Crystal & Symmetry & Case & Method & Remark & Surface energy γ [J m-2] \\
\hline
(11-2) InV2O6 surface & C2/m, No. 12 & - & DFT-r2SCAN & may be polar & 0.89 \\
Pd3Ge4 & R-3m & (01-12) surface & r2SCAN+rVV10 & - & 1.16 \\